Within HSEsol, PdNi2Au3Sn6 (10-10) in P-3m1 (7.1 Å thick film) (remark: doubtful: it includes the strain energy of another functional's geometry) is found to have a surface energy per unit area of 1.02 J/m2. Within r2SCAN, SrNiAl2 in R3m is found to have an a of 4.247 angstrom, a unit-cell parameter c of 17.04 angstrom, a density of 3.750 g/cm3, an avg. NN distance r_NN of 2.624 angstrom and a minimum nearest-neighbour distance of 2.463 angstrom. A (010)-cut slab of Mg2PtAg3O6 (thickness ≈ 14 Å, indexed as {11-20} in the underlying hexagonal cell) was studied in HSE06, where its average DOS within approximately ±0.2 eV of the Fermi level equals 0.365 states/eV per atom. Within PBEsol, CaNi4O8 in R-3m (remark: doubtful: the moment doesn't fit the electron count, so bands are partly filled on this k-mesh) is found to have an average DOS within approximately ±0.4 eV of the Fermi level of 0.614 states/eV per atom, a spin polarization around the Fermi energy of 32.69 % and a largest on-site spin moment of 1.236 Bohr magnetons. Within r2SCAN+SOC, Ga at the Al position (site 1 of 3) in Ca2MgAu3Al4 in C222 (sublattice concentration 1/12) is found to have a substitution energy of 0.27 eV. Within HSE06, ordered YSc1.5Ga0.5N3 (100) in C2/m (20.6 Å thick film) is found to have a computed min. direct gap of 1.346 eV. ordered Hf0.5Zr1.5NbVN4 in P1 was studied in SOGGA, where its E_f equals -1.57 eV atom⁻¹. B4AlSb3As2 in Imm2 was studied in r2SCAN, where its average DOS within approximately ±0.4 eV of the Fermi level equals 0.074 states/eV per atom. Neutral Mo on the Ir site in MoCr4Ir in F-43m (24-atom host supercell) was studied in r2SCAN, where its average DOS within approximately ±0.4 eV of the Fermi level equals 1.023 states/eV per atom. Within HSE06, As substituting for Se in CuGePSe in R3m (1 in 13) is found to have an average DOS within approximately ±0.4 eV of the Fermi level of 0.121 states/eV per atom. ordered Hf0.5Zr0.5O2 (110) in I4_1/amd (5.3 Å thick film) was studied in N12, where its electron affinity (EA) equals 1.89 eV. Within PBEsol, PtPd3P in C2/m is found to have an elastic Debye temperature θ_D of 309.3 K. Within PET-OMat-S (machine-learned potential), Co4InS8 in F-43m is found to have a frequency of the lowest Γ-point optical mode (negative values denote imaginary frequencies) of 102.1 cm⁻¹. Within r2SCAN, Au at the Al position in cubic TiAl3 (sublattice concentration 1/24) is found to have an a of 3.958 angstrom, an average bond length at the dopant site (12 nearest neighbors) of 2.806 angstrom and a volume change per atom of 0.109 %. Within PET-OMat-S (machine-learned potential), La5InSe4 in I4/m is found to have a frequency of the lowest Γ-point optical mode (negative values denote imaginary frequencies) of 63.14 cm⁻¹. Ca4Ga2Al (10-11) in R-3m (4.4 Å thick film) was studied in PBEsol+D3(BJ), where its average DOS within approximately ±0.2 eV of the Fermi level equals 1.135 states/eV per atom. Within HSE06, neutral Pd on the Pt site in Ca2PtPd3Al4 in P-4m2 (supercell size: 40 atoms, reference: pure elements) (remark: doubtful: it includes the strain energy of another functional's geometry) is found to have a formation enthalpy of 0.50 eV. H4Mn2P2SO9 in P1 (intermediate pair configuration) was studied in r2SCAN (remark: not the ground state), where its computed maximum bandgap in the neighbourhood of the Fermi energy equals 0.650 eV and its computed E_gap (HOMO-LUMO) equals 0.573 eV. MgAs2P2 in P2_1/c was studied in GW (G0W0@r2SCAN), where its strong optical absorption onset E_onset at 10 μm⁻¹ equals 2.345 eV, its reflectance at 589 nm equals 32.43 %, its refractive index n (λ = 589 nm) equals 3.627, its k (589 nm) equals 0.249, its refractive index n (λ = 193 nm) equals 2.190 and its k (193 nm) equals 2.666. Within AM05, Cu2GeTe3 in Cmc2_1 is found to have a computed electronic band gap of 0.00 eV. ordered Cs0.5K0.5NaTe in P-3m1 was studied in MS-PBEl, where its effective mass of electrons equals 0.26 m_0. Within r2SCAN, the neutral Al vacancy (site 3 of 3) in FeIr4Al3 in P4/mmm (supercell size: 32 atoms, reference: pure elements) is found to have a formation enthalpy of 2.24 eV. Sc2MnGe2 in P4/mbm was studied in PET-OMat-S (machine-learned potential) (remark: not the ground state; without LO-TO splitting), where its ω_max(Γ) equals 288 cm⁻¹. Ba2GeO2Te2 (010) in P2_1/m (12.8 Å thick film) was studied in PET-OMAD-S (machine-learned potential), where its surface energy per unit area equals 0.24 J/m2. The (100) surface of Al4PAs2Sb in I-42m (8.6 Å film) was studied in LDA (remark: doubtful: it includes the strain energy of another functional's geometry), where its surface energy per unit area equals 1.18 J/m2. Hf3ZrN4 in R3m was studied in rMS-RPBEl, where its average DOS within approximately ±0.4 eV of the Fermi level equals 0.329 states/eV per atom. Within WC, AgFeZr2F11 in C2/m is found to have a largest on-site spin moment of 3.667 Bohr magnetons. BaAgPdZn2 in F222 was studied in r2SCAN, where its bulk modulus K equals 57 GPa. Sr2SnSb2 (100) in P4/mbm (4.1 Å thick film) was studied in r2SCAN, where its surface energy per unit area equals 0.56 J/m2. Within PBEsol, Au substituting for Co in Sc2Ru3Co in R-3m (1 in 4) is found to have a substitution energy of -0.06 eV. Within r2SCAN+rVV10, Sn at the As position in Na3AlAs2 in Ibam (sublattice concentration 1/16) (remark: doubtful: it includes the strain energy of another functional's geometry) is found to have a substitution energy of 2.15 eV. Cr substituting for Ge in WGe2 in I4/mmm (1 in 18) was studied in SevenNet-l3i5 (machine-learned potential), where its substitution energy equals 0.80 eV.